With MACE-MPA-0 (machine-learned potential), we obtain for ZnCu2SiS2Se2 [Fmm2] a volume of 20.1 Å³ per atom.
Calculations on TaTi2Ge3 [Pmmm] with MACE-MPA-0 (machine-learned potential) yield a volume of 16.2 Å³ per atom.
With DFT-PBEsol, we obtain for Ti2MoSi6 [C222] a resistivity at 300 K of 16.5 μΩ cm.
Calculations on RbCsHCl [R3m] with MS-PBEl yield a volume of 38.2 Å³ per atom.